Computed values

* baddeleyite-type HfO2, (Nb_Hf–La_Hf) defect complex, charge +1, spin 1/2, about C1 symmetry, nucleus: Nb with 7 O at 1.87 to 2.27 Å, part of the defect, 4.62 Å from the atom with the most spin: r2SCAN on HSE06 geometries net spin within the atom's Voronoi cell 0.000 electrons